Simulation summary

MACE-MPA-0 (machine-learned potential) run on Nb₃Al₂C (P4₁32), Pb_Nb, 1 in every 24 substituted finished: substitutional energy = 3.67 eV
hybrid DFT (HSE06) run on Ag₂HgSnS₃Te (Cm), (010) face, 4.1 Å thick film finished: theoretical VBM–CBM gap = 1.77 eV
HISS+SOC run on Al₂BPAs₂ (P3m1), (112̄0) face, 7.5 Å thick film finished: conduction band minimum below the vacuum level = 4.22 eV
hybrid DFT (HSE06) run on HfGe₂ (C2/c), Zr_Hf, 1 in every 10 substituted finished: substitutional energy = -0.47 eV
DFT (r2SCAN) run on Ba2PtAuAl4 (Amm2), (010) surface, 10.7 Å film finished: workfunction = 3.76 eV
HISS run on CoGa₄Al (I4/mcm), Sn_Al, 1 in every 4 substituted finished: density of electronic states g(E) within roughly 0.4 eV on either side of the Fermi level = 0.222 states/eV per atom
MS0 run on Ta₃Mo (Fm3̄m) finished: density of electronic states g(E) within roughly 0.4 eV on either side of the Fermi level = 1.042 states/eV per atom
DFT (r2SCAN) run on SrYBS4 (P21/m), neutral S vacancy (site 2 of 3), 28-atom cell finished: theoretical largest E_g near the Fermi energy = 1.021 eV, theoretical energy separation between the highest filled and lowest empty states = 0.951 eV
MACE-MPA-0 (machine-learned potential) run on W₃VS₇Se (P3m1), Te_Se, 1 in every 4 substituted (remark: doubtful: it includes the strain energy of another functional's geometry) finished: substitutional energy = 0.81 eV
DFT (r2SCAN) run on SrSn₂Ge₂, thin film exposing the (112̄0) face, slab thickness of about 10 Å, indexed in the ordered cell, Sn atoms nearest the surface replaced with In finished: workfunction = 3.64 eV
DFT (r2SCAN) run on InMn2GaO6 (R3), Cl substituting for O (3-fold site), 1 in 24 finished: net magnetic moment of the simulation cell (spin only) = 33 μB, largest local magnetic moment (spin contribution) = 4.213 μB
r²SCAN+SOC run on Nb3Ru (Immm), (100) surface, 9.6 Å film finished: workfunction = 4.02 eV
DFT (r2SCAN) run on HfTi3As2P2 (P3m1), (11-20) surface, 8.9 Å film finished: density of electronic states g(E) within roughly 0.2 eV on either side of the Fermi level = 0.569 states/eV per atom
PET-OMat-S (machine-learned potential) run on Rh₅Sn (C2/m) (remark: without LO-TO splitting) finished: highest-frequency Γ mode without LO–TO splitting = 213 1/cm
DFT-PBEsol run on chalcopyrite AgInS₂ (I4̄2d), Cr_Ag, 1 in every 8 substituted (remark: doubtful: the moment doesn't fit the electron count, so bands are partly filled on this k-mesh) finished: net magnetic moment of the simulation cell (spin only) = 4.817 μB, largest local magnetic moment (spin contribution) = 3.637 μB
DFT (r2SCAN) run on Ca₂Al₃Ga₅ (C222) finished: E_f = -0.41 eV atom⁻¹
DFT (r2SCAN) run on In₂S₂Se (C2/c), (001) face, 14.9 Å thick film finished: conduction band minimum below the vacuum level = 5.54 eV
DFT-PBEsol run on ScPtNiGa (P6₃mc), (101̄0) face, 10.8 Å thick film finished: density of electronic states g(E) within roughly 0.2 eV on either side of the Fermi level = 0.546 states/eV per atom
hybrid DFT (HSE06) run on CuCd6InO8 (P-42m), Na substituting for Cd (site 3 of 3), 1 in 12 finished: substitutional energy = -1.16 eV
DFT (r2SCAN) run on Hf₃TiN₄ (C2/m), V_Hf× (site 3 of 4), 48-atom host supercell, chemical potentials taken from the elemental phases finished: defect formation energy = 2.12 eV
HISS run on CuCo2As2O8 (P-1), (001) surface, 18.7 Å film (remark: doubtful: it includes the strain energy of another functional's geometry) finished: surface energy per unit area = 0.42 J/m^2
DFT-PBEsol run on TiV₅ (C2/m), (110) face, 10.9 Å thick film finished: density of electronic states g(E) within roughly 0.2 eV on either side of the Fermi level = 1.466 states/eV per atom
WC run on Pb₅SSe₄ (I4/m), (001) face, 12.1 Å thick film (remark: doubtful: it includes the strain energy of another functional's geometry) finished: surface energy per unit area = 0.31 J/m^2
hybrid DFT (HSE06) run on CuInGe₂O₆ (R3), Cd_Cu, 1 in every 4 substituted (remark: doubtful: it includes the strain energy of another functional's geometry) finished: substitutional energy = -0.31 eV
vdW-DF-cx run on Cu₄O₃ (I4₁/amd), Ge_O (site 2 of 2), 8.33% Ge substitution finished: density of electronic states g(E) within roughly 0.4 eV on either side of the Fermi level = 0.469 states/eV per atom, net magnetic moment of the simulation cell (spin only) = 0.001 μB, largest local magnetic moment (spin contribution) = 0.000 μB
hybrid DFT (HSE06) run on MgZnS₂ (P4̄m2), Cl_S, doped at 1 in 16, biaxially strained by +1.5% in the (001) plane finished: theoretical energy separation between the highest filled and lowest empty states = 0.000 eV
rev-vdW-DF2 run on Mn3Ge (Pm-3m) finished: total magnetic moment per atom = 1.24 μB/atom; vs experimental value: Mn3Ge (D0_22, I4/mmm): saturation moment per atom = 0.23 μB (298 K, composition Mn3.4Ge)
mBEEF run on CoNi2Al2 (I4/mmm), (001) surface, 14.4 Å film (remark: doubtful: it includes the strain energy of another functional's geometry) finished: surface energy per unit area = 2.23 J/m^2
SevenNet-0 (machine-learned potential) run on Cd3ZnSSe3 (Amm2), Cu substituting for Zn, 1 in 4 finished: substitutional energy = 1.32 eV
rVV10 run on α-As₂Te₃, W_As (6-fold site), 1 in every 12 substituted finished: substitutional energy = 1.38 eV
mBEEF run on Y5Sc3As8 (R-3m), neutral Y-on-Sc antisite, 32-atom cell, from the pure elements finished: defect formation energy = -0.48 eV
r²SCAN+SOC run on Rb₄PtAs₂ (R3̄m), Sn_As, 1 in every 8 substituted finished: density of electronic states g(E) within roughly 0.4 eV on either side of the Fermi level = 0.606 states/eV per atom